Calculations on polar Pca2₁ HfO2 containing Sc on 12.5% of cation sites together with compensating O-site vacancies on 3.12% of O sites ((001) layer strained biaxially by 0%, random alloy modelled by a single Hf28Sc4O62 SQS, no domain walls, long axis as 1 and polarization direction as 3, fluorite taken as the nonpolar reference) with PBEsol (remark: not checked against measurements) yield an out-of-plane d33,f of a substrate-clamped film of -2.28 pm/V.